Simulation summary

a V_O–Cl complex near the m-HfO2(001)/a-SiO2 interface (0.7 Å into the monoclinic HfO2 from interface 1) was studied in DFT-HSE06 (remark: one site in one model), where its integrated spin density in charge state -1 equals 0.00 μB, its shortest bond length of the Cl atom, to Hf, charge state -1 equals 2.377 Å and its IAO-based partial atomic charge on Cl at total charge -1 equals -0.20 e.

an O vacancy with added 2 H near the interface of amorphous Al2O3 on ZnO(11-20) (0.5 Å into the ZnO from interface 1) was studied in DFT-HSE06 (remark: one site in one model; the passivant doesn't stay bonded at the defect), where its integrated spin density in charge state +3 equals 1 μB and its Hirshfeld spin population of the most spin-polarized atom, Zn, charge state +3 equals 0.23 μB.